Computed values

diffusion of the interstitial N along the (112)[1-10] symmetric tilt grain boundary in C11b MoSi2 by RPBE (remark: not checked against measurements) => defect segregation energy, E_seg, from the MoSi2 bulk to the boundary (negative for attraction) -1.20 eV